| formula | space group | system | method | remark | result |
|---|---|---|---|---|---|
| CdF4Na4O | P4/mmm | - | DFT (r2SCAN) | - | crystal density 4.01 g/cc; energy relative to competing phases 32 meV per atom; crystal binding energy relative to isolated atoms 3.76 eV atom⁻¹ |
| AlH4NNa4 | Cmc21 | - | r²SCAN+rVV10 | - | formation energy per atom -0.51 eV atom⁻¹ |
| LaMn2NaO6 | Pmma | - | r²SCAN+U | - | bulk modulus 184 GPa |
| AlBiO3 | Pca21 | - | DFT (r2SCAN) | - | V/N 15.6 Å³ per atom |
| fresnoite (Ba2O8Si2Ti) | - | - | hybrid DFT (HSE06) | - | formation energy per atom -3.15 eV atom⁻¹ |
| Cr3MnV | Cmmm | (110) surface plane | DFT (r2SCAN) | - | specific surface energy 2.62 J m⁻² |
| CuMnOSe | Pc | - | r²SCAN+rVV10 | - | formation energy per atom -1.07 eV atom⁻¹ |
| Co13Cu5O24 | C2 | - | r²SCAN+U | - | crystal density 6.26 g/cc; energy relative to competing phases 4 meV per atom |
| InSi | P-3m1 | - | DFT (r2SCAN) | - | formation energy per atom 0.01 eV atom⁻¹ |
| GeMn2Ni2Sb | I-42d | - | DFT (r2SCAN) | - | formation energy per atom -0.30 eV atom⁻¹ |
| Co4Cr2P3 | Pnma | - | DFT (r2SCAN) | - | crystal density 7.11 g/cc; energy relative to competing phases 13 meV per atom; crystal binding energy relative to isolated atoms 4.52 eV atom⁻¹; electronic DOS g(EF) 0.28 per eV per atom |
| NiFeO2(OH)2 | Cc | - | r²SCAN+U | - | crystal density 4.73 g/cc; energy relative to competing phases 42 meV per atom |
| CaScCF | P42/mmc | - | DFT (r2SCAN) | - | V/N 15.2 Å³ per atom |
| MgO6W2 | C2/m | - | r²SCAN+U | the magnetic order is undecided | largest local moment 0.39 Bohr magnetons; saturation magnetisation μ_0M_s 0.21 T; energy of the lowest non-ferromagnetic order relative to the ferromagnetic state -0.1 meV per magnetic atom |
| chalcopyrite-type CuN2P | - | (112) surface plane | DFT (r2SCAN) | may be polar | specific surface energy 1.63 J m⁻² |
| GeTi6 | R-3m | - | DFT (r2SCAN) | - | calculated VBM–CBM gap 0.00 eV |
| YScO2(O2) | P-1 | - | DFT (r2SCAN) | - | calculated VBM–CBM gap 3.79 eV |
| Lu2O6Ru | P212121 | - | DFT (r2SCAN) | - | magnetic moment per atom 0.22 Bohr magnetons per atom |
| O5Pb2Ti | P1 | - | r²SCAN+rVV10 | - | magnetic moment per atom 0.00 Bohr magnetons per atom |
| Ag2HgS3SiTe | Cm | - | r²SCAN+rVV10 | - | calculated smallest direct gap 0.75 eV |
| AlC2Pa2 | Pnma | - | DFT (r2SCAN) | - | magnetic moment per atom 0.00 Bohr magnetons per atom |
| AuCu4O4P | P-1 | - | r²SCAN+rVV10 | - | crystal density 7.73 g/cc; energy relative to competing phases 35 meV per atom; crystal binding energy relative to isolated atoms 4.62 eV atom⁻¹; electronic DOS g(EF) 0.11 per eV per atom |
| HIrO2 | Pmn21 | - | r²SCAN+rVV10 | - | shear modulus of elasticity 89 GPa; Young's modulus E 239 GPa |
| LiMgMn3Si8B48 | Pm | - | DFT (r2SCAN) | - | formation energy per atom -0.10 eV atom⁻¹ |
| C10Cr3Li4NaO36Sc6 | P-3 | - | DFT (r2SCAN) | - | crystal density 3.15 g/cc; energy relative to competing phases 17 meV per atom; crystal binding energy relative to isolated atoms 6.00 eV atom⁻¹ |
| IrSbTe4 | P1 | - | r²SCAN+rVV10 | - | formation energy per atom -0.18 eV atom⁻¹ |
| Bi2MoO5 | P1 | - | r²SCAN+rVV10 | - | formation energy per atom -1.67 eV atom⁻¹ |
| AgBiLi2 | Pnma | (301) surface plane | r²SCAN+D4 | - | specific surface energy 0.59 J m⁻² |
| Ga4O8V | C2/m | - | r²SCAN+U | the magnetic order is undecided | largest local moment 0.82 Bohr magnetons; saturation magnetisation μ_0M_s 0.08 T; energy of the lowest non-ferromagnetic order relative to the ferromagnetic state 0.0 meV per magnetic atom |
| La2O6RhY | P21/c | - | r²SCAN+rVV10 | - | V/N 13.2 Å³ per atom |
| GeO4Tc | P2/c | - | DFT (r2SCAN) | - | V/N 10.0 Å³ per atom |
| LaSbSiZn | P-3m1 | - | r²SCAN+rVV10 | - | V/N 24.2 Å³ per atom |